crystal	symmetry	theory	result
AlGaB3N2P3	Cm	DFT (LDA)	average distance from Al to its 3 nearest neighbors 2.400 Å; average distance from Ga to its 3 nearest neighbors 1.959 Å
Ni2Al3In3	P2/m	DFT (PBE)	average distance from Al to its 3 nearest neighbors 2.643 Å; average distance from In to its 3 nearest neighbors 2.770 Å